orthorhombic As1 B2 Ga1 Sb2 in Imm2 was studied in DFT (PBEsol), where its formation energy equals 0.18 eV per atom.
trigonal Nb1 Se2 Te2 W1 in P3m1 was studied in SevenNet-0 (machine-learned potential) (remark: doubtful: it includes the strain energy of another functional's geometry), where its formation energy equals -0.51 eV per atom.